| Compound | Space group | Theory | Computed smallest valence-to-conduction band separation at the same k-point [eV] |
|---|---|---|---|
| Li5VO2F4 | P-3m1 | r2SCAN+U | 1.42 |